Computed values

Calculations on the bimolecular gas-phase abstraction step CH3 + Al(CH3)2Cl → CH4 + Al(CH2)(CH3)Cl with ωB97X-D3(BJ) yield a S(products) − S(reactants) at 298 K and 1 bar of -9.8 J/(mol K) and a ΣZPE(products) − ΣZPE(reactants) of 7.2 kJ mol⁻¹. Calculations on the gas-phase reaction CH3C(O)OH + Si(NH2)(OSiH3)3 → NH3 + Si(OSiH3)3(OC(O)(CH3)) (second reactant: a molecular model of an amino group on oxide; surface modeled: silicon oxynitride) with ωB97X-D3(BJ) yield a S(products) − S(reactants) at 298 K and 1 bar of -46.2 J/(mol K) and a ΣZPE(products) − ΣZPE(reactants) of -1.1 kJ mol⁻¹. Calculations on the gas-phase proton-transfer reaction HfI4 + HCl → HfClI3 + HI with ωB97X-D3(BJ) yield a S(products) − S(reactants) at 298 K and 1 bar of 18.4 J/(mol K) and a ΣZPE(products) − ΣZPE(reactants) of -2.1 kJ mol⁻¹. With ωB97X-D3(BJ), we obtain for the gas-phase insertion Pt(CH3)3Cp + SiH2 → Pt(SiH2CH3)(CH3)2Cp a S(products) − S(reactants) at 298 K and 1 bar of -174.8 J/(mol K) and a ΣZPE(products) − ΣZPE(reactants) of 16.8 kJ mol⁻¹. Calculations on the gas-phase abstraction Ru(Me-amd)2(CO)2 + H → Ru(CH3NC(CH3)NCH2)(Me-amd)(CO)2 + H2 (Me-amd: N,N'-dimethylacetamidinate) with ωB97X-D3(BJ) yield a S(products) − S(reactants) at 298 K and 1 bar of 3.4 J/(mol K) and a ΣZPE(products) − ΣZPE(reactants) of -8.1 kJ mol⁻¹. Calculations on the gas-phase silylation WO2Cl2 + SiH4 → WO2(SiH3)Cl + HCl with ωB97X-D3(BJ) yield a S(products) − S(reactants) at 298 K and 1 bar of 18.3 J/(mol K) and a ΣZPE(products) − ΣZPE(reactants) of -3.3 kJ mol⁻¹. With ωB97X-D3(BJ), we obtain for the gas-phase protolysis MoOF4 + CH3OH → MoO(CH3O)F3 + HF a S(products) − S(reactants) at 298 K and 1 bar of -1.3 J/(mol K) and a ΣZPE(products) − ΣZPE(reactants) of -6.1 kJ mol⁻¹. With ωB97X-D3(BJ), we obtain for the vapor-phase oxidative addition (OA) step IrCl(CO)2 + H2O → IrH(OH)Cl(CO)2 a S(products) − S(reactants) at 298 K and 1 bar of -157.2 J/(mol K) and a ΣZPE(products) − ΣZPE(reactants) of 5.6 kJ mol⁻¹. Calculations on the gas-phase addition of NH3 to rhodium mono(acetylacetonate) affording RhH(acac)(NH2) (acac: acetylacetonate) with ωB97X-D3(BJ) (remark: a ground state's spin is unsure) yield a S(products) − S(reactants) at 298 K and 1 bar of -160.9 J/(mol K) and a ΣZPE(products) − ΣZPE(reactants) of 2.5 kJ mol⁻¹. With ωB97X-D3(BJ), we obtain for the vapor-phase oxidative addition (OA) step RhCl(CO) + CH4 → RhH(CH3)Cl(CO) a S(products) − S(reactants) at 298 K and 1 bar of -127.2 J/(mol K) and a ΣZPE(products) − ΣZPE(reactants) of 3.1 kJ mol⁻¹. Calculations on the gas-phase ligand exchange IrF6 + SiH2Cl2 → IrClF5 + SiH2ClF with ωB97X-D3(BJ) yield a S(products) − S(reactants) at 298 K and 1 bar of 20.7 J/(mol K) and a ΣZPE(products) − ΣZPE(reactants) of -0.3 kJ mol⁻¹. With ωB97X-D3(BJ), we obtain for the gas-phase addition of CH3OH to MoO2I2 to form MoO(CH3O)(OH)I2 a S(products) − S(reactants) at 298 K and 1 bar of -165.7 J/(mol K) and a ΣZPE(products) − ΣZPE(reactants) of 4.1 kJ mol⁻¹. Calculations on the gas-phase ligand exchange SiH3N(CH3)2 + Al(N(CH3)2)3 → SiH2(N(CH3)2)2 + AlH(N(CH3)2)2 with ωB97X-D3(BJ) yield a S(products) − S(reactants) at 298 K and 1 bar of 11.1 J/(mol K) and a ΣZPE(products) − ΣZPE(reactants) of -0.5 kJ mol⁻¹. With ωB97X-D3(BJ), we obtain for H + MoO2Br2 → HBr + MoO2Br (abstraction, gas phase) a S(products) − S(reactants) at 298 K and 1 bar of 58.0 J/(mol K) and a ΣZPE(products) − ΣZPE(reactants) of 11.1 kJ mol⁻¹. Calculations on the gas-phase oxidative addition Ru(PhEt) + CH3OH → RuH(CH3O)(PhEt) (PhEt: ethylbenzene) with ωB97X-D3(BJ) (ωB97X-V for some structures) yield a S(products) − S(reactants) at 298 K and 1 bar of -177.9 J/(mol K) and a ΣZPE(products) − ΣZPE(reactants) of 2.0 kJ mol⁻¹. With ωB97X-D3(BJ), we obtain for the gas-phase ligand exchange Cu(acac)2 + AlH3 → CuH(acac) + AlH2(acac) (acac: acetylacetonate) a S(products) − S(reactants) at 298 K and 1 bar of 31.9 J/(mol K) and a ΣZPE(products) − ΣZPE(reactants) of 7.8 kJ mol⁻¹. Calculations on the gas-phase abstraction GaF3 + SiH3 → GaF2 + SiH3F with ωB97X-D3(BJ) yield a S(products) − S(reactants) at 298 K and 1 bar of 8.1 J/(mol K) and a ΣZPE(products) − ΣZPE(reactants) of 8.7 kJ mol⁻¹. Calculations on the gas-phase reaction MoF6 + Si(NH2)3 → MoF5 + SiF(NH2)3 (second reactant: a molecular model of a K centre, which is a threefold Si with an unpaired electron; surface modeled: silicon nitride) with ωB97X-D3(BJ) (remark: the pair has a much lower bound form, so the molecule may stay on the site instead) yield a S(products) − S(reactants) at 298 K and 1 bar of 23.9 J/(mol K) and a ΣZPE(products) − ΣZPE(reactants) of 2.9 kJ mol⁻¹. With ωB97X-D3(BJ), we obtain for the gas-phase abstraction IrH(CO)4 + H → Ir(CO)4 + H2 a S(products) − S(reactants) at 298 K and 1 bar of 15.4 J/(mol K) and a ΣZPE(products) − ΣZPE(reactants) of 3.7 kJ mol⁻¹. Calculations on the gas-phase proton-transfer reaction TaBr5 + CH3OH → Ta(CH3O)Br4 + HBr with ωB97X-D3(BJ) yield a S(products) − S(reactants) at 298 K and 1 bar of 5.8 J/(mol K) and a ΣZPE(products) − ΣZPE(reactants) of -10.0 kJ mol⁻¹. With ωB97X-D3(BJ), we obtain for the gas-phase proton-transfer reaction ZrF4 + HCl → ZrClF3 + HF a S(products) − S(reactants) at 298 K and 1 bar of 9.6 J/(mol K) and a ΣZPE(products) − ΣZPE(reactants) of 4.6 kJ mol⁻¹. Calculations on the gas-phase ligand exchange Cu(iPr-amd) + BH3 → CuH + BH2N(C(CH3)(NCH(CH3)2))(CH(CH3)2) (iPr-amd: N,N'-diisopropylacetamidinate) with ωB97X-D3(BJ) yield a S(products) − S(reactants) at 298 K and 1 bar of -4.6 J/(mol K) and a ΣZPE(products) − ΣZPE(reactants) of 4.6 kJ mol⁻¹. Calculations on the reaction TaCl5(g) + SiH2Cl2(g) → Ta(SiHCl2)Cl4(g) + HCl(g) with ωB97X-D3(BJ) yield a S(products) − S(reactants) at 298 K and 1 bar of -10.2 J/(mol K) and a ΣZPE(products) − ΣZPE(reactants) of -5.1 kJ mol⁻¹. Calculations on gas-phase ligand exchange between ScBr3 and AlH(CH3)2 to form ScHBr2 and Al(CH3)2Br with ωB97X-D3(BJ) yield a S(products) − S(reactants) at 298 K and 1 bar of 14.4 J/(mol K) and a ΣZPE(products) − ΣZPE(reactants) of -2.0 kJ mol⁻¹. Calculations on the gas-phase abstraction Ru(EtCp)(dmpd) + H → Ru(CH3C(CH2)CHC(CH2)CH2)(EtCp) + H2 (dmpd: 2,4-dimethylpentadienyl) with ωB97X-D3(BJ) yield a S(products) − S(reactants) at 298 K and 1 bar of 25.7 J/(mol K) and a ΣZPE(products) − ΣZPE(reactants) of -10.1 kJ mol⁻¹. Calculations on the bimolecular gas-phase abstraction step CH3 + AlF3 → CH3F + AlF2 with ωB97X-D3(BJ) yield a S(products) − S(reactants) at 298 K and 1 bar of 15.0 J/(mol K) and a ΣZPE(products) − ΣZPE(reactants) of 16.7 kJ mol⁻¹. With ωB97X-D3(BJ), we obtain for the gas-phase ligand exchange NbF5 + AlCl3 → NbClF4 + AlCl2F a S(products) − S(reactants) at 298 K and 1 bar of 16.6 J/(mol K) and a ΣZPE(products) − ΣZPE(reactants) of 0.2 kJ mol⁻¹. Calculations on the gas-phase reaction HfI4 + Si(NH2)4 → Hf(NH2)I3 + SiI(NH2)3 (second reactant: a molecular model of an amino group; surface modeled: silicon nitride) with ωB97X-D3(BJ) (remark: the pair has a much lower bound form, so the molecule may stay on the site instead) yield a S(products) − S(reactants) at 298 K and 1 bar of 72.9 J/(mol K) and a ΣZPE(products) − ΣZPE(reactants) of -6.6 kJ mol⁻¹. Calculations on the insertion channel of the gas-phase SiH2 + NbF5 reaction leading to Nb(SiH2F)F4 with ωB97X-D3(BJ) yield a S(products) − S(reactants) at 298 K and 1 bar of -138.5 J/(mol K) and a ΣZPE(products) − ΣZPE(reactants) of 16.1 kJ mol⁻¹. With ωB97X-D3(BJ), we obtain for the gas-phase abstraction NbBr5 + CH3 → NbBr4 + CH3Br a S(products) − S(reactants) at 298 K and 1 bar of 21.5 J/(mol K) and a ΣZPE(products) − ΣZPE(reactants) of 17.5 kJ mol⁻¹. Calculations on the gas-phase silylation ScCp3 + SiH4 → Sc(SiH3)Cp2 + CpH with ωB97X-D3(BJ) yield a S(products) − S(reactants) at 298 K and 1 bar of 66.8 J/(mol K) and a ΣZPE(products) − ΣZPE(reactants) of 1.2 kJ mol⁻¹. Calculations on gas-phase ligand exchange between Ga(CH3)3 and Al(CH3)2Cl to form Ga(CH3)2Cl and Al(CH3)3 with ωB97X-D3(BJ) yield a S(products) − S(reactants) at 298 K and 1 bar of -2.5 J/(mol K) and a ΣZPE(products) − ΣZPE(reactants) of -0.7 kJ mol⁻¹.